| formula | case | theory | remark | binding energy to a neighboring Pd vacancy (positive = attractive) [eV] |
|---|---|---|---|---|
| amorphous Pd80Si20 with one Pd atom replaced by Ag | averaged over sites | DFT-r2SCAN | not checked against measurements; a learned potential made the glass; some hops differ from the host atom's; only 2 sites gave a value; sites were chosen for an easy hop of the host's atom | 0.11 |